With LDA, we obtain for Al2CO (R-3m) a conduction-band effective mass of 0.29 m₀.
Calculations on GaAl3P3N (Pmm2, #25) with HSE06 yield a conduction-band effective mass of 0.24 m₀.
With r2SCAN, we obtain for MgY2GeO6 (R-3, #148) a conduction-band effective mass of 2.41 m₀.
Calculations on Na3HF2 (P-3m1, #164) with LAK yield a conduction-band effective mass of 0.55 m₀.
Calculations on RbBa2O6At (R-3, #148) with r2SCAN+D3(BJ)-ATM yield a conduction-band effective mass of 0.76 m₀.
With r2SCAN, we obtain for Be2Cd3Se5 (R3m, #160) a conduction-band effective mass of 0.15 m₀.
Calculations on Pb2SnZnS4 (Pm) with r2SCAN yield a conduction-band effective mass of 0.52 m₀.
With r2SCAN+D3(BJ), we obtain for CsTiO6Br (P312, #149) a conduction-band effective mass of 0.78 m₀.